First-principles data

crystal & space group & case & method & remark & carbon-13 contact hyperfine coupling [MHz] & dipolar ¹³C hyperfine coupling constant T (A∥ = a_iso + 2T) [MHz] & Voronoi spin population of the atom [electrons] \\
\hline
cubic diamond (carbon) & - & hydrogen at an interstitial site neighboring a carbon vacancy, charge 0, spin 3/2, about C3v symmetry, nucleus: C with 3 C at 1.49 Å, with the most spin, mean of 3 alike & DD-PBE0 on HSE06 geometries & a state with opposed spins is lower; not HSE06's ground state & 60.5 & 24.4 & 0.641 \\
3C-SiC & F-43m & O on C's site next to a vacancy of Si, 3C polytype, charge 0, spin 1, about C3v symmetry, nucleus: C with 4 Si at 1.88 to 1.91 Å, 2.98 Å from the atom with the most spin, mean of 6 alike & DD-PBE0 on HSE06 geometries & - & 6.35 & 1.75 & 0.031 \\